{"formula": "Mo2Mn2CuAl2B2", "sg": "Cmmm", "xc": "DFT-r2SCAN", "calculated VBM–CBM gap [eV]": 0.00}
{"formula": "Ba(VO)2F8·H2O", "sg": "Fdd2", "xc": "DFT-HSE06", "calculated VBM–CBM gap [eV]": 4.56}
{"formula": "Co2Mn3SiO10(OH)2", "sg": "P2/m", "xc": "r2SCAN+rVV10", "calculated VBM–CBM gap [eV]": 0.45}
{"formula": "B28C3", "sg": "P1", "xc": "DFT-HSE06", "calculated VBM–CBM gap [eV]": 2.16}
{"formula": "Cu2GeTeSe2", "sg": "Imm2", "xc": "HSE06 with spin-orbit coupling", "calculated VBM–CBM gap [eV]": 0.39}
{"formula": "CuMnSbO4", "sg": "P2/m", "xc": "r2SCAN+U", "calculated VBM–CBM gap [eV]": 0.78}
{"formula": "Hf2O3(CO2)3(CO3)", "sg": "P21/c", "xc": "r2SCAN+rVV10", "calculated VBM–CBM gap [eV]": 2.74}
{"formula": "Zn3O2Te", "sg": "P2_1", "xc": "r2SCAN+rVV10", "calculated VBM–CBM gap [eV]": 1.68}
{"formula": "La4AsO2", "sg": "Cmcm", "xc": "r2SCAN+rVV10", "calculated VBM–CBM gap [eV]": 0.00}
{"formula": "CsGa3Te8Cl12", "sg": "P1", "case": "start: HSE06", "xc": "GW (G0W0@HSE06)", "calculated VBM–CBM gap [eV]": 1.98}
{"formula": "LiAl3Si2N6", "sg": "Pmc2_1", "xc": "DFT-HSE06", "calculated VBM–CBM gap [eV]": 5.02}
{"formula": "Ca2RuSbO7", "sg": "Imma", "xc": "DFT-HSE06", "calculated VBM–CBM gap [eV]": 2.30}